TaMoCrC in P4mm
functional: DFT-r2SCAN
magnetic moment: 0.00 μ_B/atom

In₂UO₆ in Pbcn
functional: r²SCAN+rVV10
magnetic moment: 0.00 μ_B/atom

Sc7N in P21
functional: DFT-r2SCAN
magnetic moment: 0.62 μ_B/atom

ScHgAl in F4̄3m
functional: SCAN
magnetic moment: 0.00 μ_B/atom